Simulation summary

## adsorbate-free Cu (111) facet, surface Cu atom (bonded to H and 9 Cu; level with the adsorbate-free surface's top heavy atom; one of 2 alike) beside reacted AlH3(NEtMe2) (split into C4H13AlN (on Cu) and H (on Cu)), at a coverage of 1.14/nm²
PBEsol ΔSCF on r2SCAN+rVV10 geometries results
remark: its lab check passed, but had no case like this; other products may be lower
Cu 2p3/2 binding energy (referenced to the Fermi level, calibrated to one measured line): 932.71 eV
E<sub>B</sub>(Cu 2p3/2) − E<sub>B</sub>(substrate Cu 2p3/2): -0.10 eV